DFT results

Rh2Pt7 (P-31m), neutral Pt vacancy (next to 10 Pt and 2 Rh), 27-atom cell; DFT (PBEsol); density of states within about 0.4 eV of the Fermi level: 1.493 states/eV per atom
(110)-oriented Sc5PtAu4 surface (P4/mmm), 9.4 Å thin film; MGGAC (remark: doubtful); density of states within about 0.2 eV of the Fermi level: 0.762 states/eV per atom
SrB6 (Pm-3m), (110) surface, 8.9 Å film; HSE06 hybrid DFT (remark: doubtful); work function: 4.97 eV [experimental value: SrB6 (Pm-3m): work function 2.67 eV (Richardson constant 0.14 A/cm2K2)]
(100)-oriented TaNb8 surface (I4/mmm), 14.7 Å thin film; r2SCAN meta-GGA; mean distance to the nearest neighbour: 2.802 Å; distance between the film's outermost nuclei: 12.87 Å; shortest distance between two atoms: 2.743 Å
Ca4Au2Ge (R-3m), (10-11) surface, 12.9 Å film; HSE06 hybrid DFT; work function: 2.69 eV
Sc2GaAlN4 (C2/m); DFT (PBEsol); calculated band gap: 1.06 eV
CuMn2Se4 (I41/amd), Pt substituting for Mn, 1 in 8; HSE12s; net spin moment of the cell: 25 μB; largest spin moment on one atom: 4.336 μB
ZrCo2Zn (P4/mmm), magnesium-on-zinc substitution, 1-in-8 replacement; r2SCAN meta-GGA; density of states within about 0.4 eV of the Fermi level: 0.309 states/eV per atom
C15 TiCr2, cobalt-on-titanium substitution, 1-in-8 replacement; r²SCAN+rVV10; density of states within about 0.4 eV of the Fermi level: 0.698 states/eV per atom; spin polarisation near the Fermi level: 9.58 %; net spin moment of the cell: 4.227 μB; largest spin moment on one atom: 1.999 μB
PdRhRu12 (P2/m); HSE06 hybrid DFT; volume: 13.4 Å³/atom
CaMgPd2Ga2 (P-3m1), Au substituting for Pd, 1 in 12; DFT (PBEsol); density of states within about 0.4 eV of the Fermi level: 0.412 states/eV per atom
(0001)-oriented VPd3 surface (P6_3/mmc), 6.6 Å thin film; MVS; magnetic moment: 0.48 μB/atom